rev-vdW-DF2 run on TiMo3Se4Te4 (space group Pm), +1.2% biaxial strain in the (001) plane finished: distance from titanium to the furthest atom in its first coordination sphere = 2.802 Å, ε⊥ (normal to the (001) plane) = -1.094 %
GGA-PBE run on TiPdSi2 (space group Pmn21, orthorhombic), (001) in-plane biaxial strain of -1.5% finished: distance from titanium to the furthest atom in its first coordination sphere = 3.365 Å, ε⊥ (normal to the (001) plane) = 1.315 %
GGA-PBEsol run on BaSrTi2O6 (BST50) (space group Imm2, orthorhombic), under uniaxial strain of -1.2% in the [100] direction finished: distance from titanium to the furthest atom in its first coordination sphere = 2.051 Å, ⟨ε⊥⟩ = 0.221 %
DFT-LDA run on Ti2GaAl (space group Pmm2, orthorhombic), under uniaxial strain of +3% in the [100] direction (remark: doubtful) finished: distance from titanium to the furthest atom in its first coordination sphere = 2.845 Å